Task: estimate the r2SCAN+rVV10 on rescaled rev-vdW-DF2 geometries result for Zr-doped ferromagnetic Ni(111) (one Ni site substituted, 4.0 Å below the surface) (remark: the same calculation in rev-vdW-DF2 missed its lab check on pure metals).
Answer: Zr_Ni defect formation energy (μ_Zr from solid Zr, μ_Ni from ferromagnetic bulk Ni) -0.40 eV

Q: What does RPBE on r2SCAN geometries give for Nb-site Ge in amorphous Ni60Nb40 (averaged over sites) (remark: not checked against measurements; a learned potential made the glass; only 2 sites gave a value)?
A: The substitution energy relative to bulk Ge and bulk Nb is -0.12 eV.